Simulation summary

[hybrid DFT (HSE06)] MgZrAg, (110) film, about 12 Å thick (on the ordered crystal's own axes), with Cu for the outermost Ag: calculated energy gap = 0.00 eV
[r2SCAN+D4] AgAl3 (P4/nmm), (100) surface, 7.2 Å film: calculated energy gap = 0.00 eV
[DFT (r2SCAN)] Rh₃Cu(112̄0) surface (P6̄m2), thickness t = 8.0 Å: calculated energy gap = 0.00 eV
[HISS] Ta4Rh5 (I4/mmm), (100) surface, 16.8 Å film: calculated energy gap = 0.00 eV
[hybrid DFT (HSE06)] Fe₅Sb₂As₂ (Imm2): calculated energy gap = 0.00 eV
[hybrid DFT (HSE06)] SrMgPt₂Zn(100) surface (I4̄m2), thickness t = 8.3 Å: calculated energy gap = 0.00 eV
[N12-SX] Na2AlF5 (C2/m): calculated energy gap = 8.88 eV
[HSEsol] MnTa₂S₆ (C2/m), 2D form, 2-layer stack: calculated energy gap = 0.00 eV